Calculated properties

Calculations on a neutral vacancy on the hydrogen sublattice (v<sub>H</sub>) (10-fold site) in VHfH<sub>4</sub> (R-3m) (relative to the pure elements, supercell of 24 atoms) with LDA (remark: doubtful: it includes the strain energy of another functional's geometry) yield a formation energy of 1.1 eV.
With optB88-vdW, we obtain for a neutral vacancy on the tellurium sublattice (V<sub>Te</sub>) (site 1 of 4) in Mo<sub>3</sub>WTe<sub>8</sub> (Imm2) (relative to the pure elements, supercell of 24 atoms) (remark: doubtful: it includes the strain energy of another functional's geometry) a formation energy of 2.5 eV.
Calculations on a neutral vacancy on the selenium sublattice (V<sub>Se</sub>) (6-fold site) in rhombohedral Sb<sub>2</sub>Se<sub>3</sub> (R-3m) (35-atom supercell, Se-rich conditions) with PBE+D3(BJ) (remark: doubtful) yield a formation energy of 1.9 eV.
With r²SCAN, we obtain for a neutral H interstitial in α-cristobalite GeO2 (P41212) (24-atom cell, Ge-rich) (remark: doubtful: it includes the strain energy of another functional's geometry) a formation energy of 1.6 eV.
Calculations on neutral antisite yttrium on the scandium sublattice (Y<sub>Sc</sub>) in In<sub>2</sub>ScYN<sub>4</sub> (R-3m) (relative to the pure elements, supercell of 32 atoms) with LAK (remark: doubtful: it includes the strain energy of another functional's geometry) yield a formation energy of 0.4 eV.
Calculations on a neutral vacancy on the copper sublattice (V<sub>Cu</sub>) in CuIrMo<sub>6</sub> (P4/mmm) (relative to the pure elements, supercell of 32 atoms) with r²SCAN (remark: doubtful: it includes the strain energy of another functional's geometry) yield a formation energy of 2.6 eV.
Calculations on a neutral vacancy on the tellurium sublattice (V<sub>Te</sub>) (site 1 of 3) in Mo<sub>2</sub>SeTe<sub>3</sub> (P3m1) (relative to the pure elements, supercell of 24 atoms) with rVV10 yield a formation energy of 2.5 eV.
Calculations on a neutral Pt interstitial in Pt (R-3m) (under +2.4% of biaxial strain in the (111) plane, 27-atom cell, from the pure elements) with LDA (remark: doubtful) yield a formation energy of 6.6 eV.
Calculations on neutral oxygen in an interstitial position (O<sub>i</sub>) in Nb<sub>3</sub>HfN<sub>4</sub> (P-6m2) (relative to the pure elements, supercell of 32 atoms) with MACE-MPA-0 (machine-learned potential) yield a formation energy of 0.4 eV.
With PET-OMat-S+D3(BJ) (machine-learned potential), we obtain for a neutral aluminum self-interstitial (Al<sub>i</sub>) in Al<sub>3</sub>BN<sub>4</sub> (Cmc2<sub>1</sub>) (relative to the pure elements, supercell of 32 atoms) a formation energy of 5.6 eV.
With PBEsol, we obtain for a neutral Ge vacancy (site 7 of 7) in SnSi6Ge7 (Cm) (42-atom cell, from the pure elements) (remark: doubtful: it includes the strain energy of another functional's geometry) a formation energy of 2.8 eV.
Calculations on a neutral Cu vacancy in KCu4Se3 (P4/mmm) (32-atom cell, from the pure elements) with PBEsol yield a formation energy of 0.3 eV.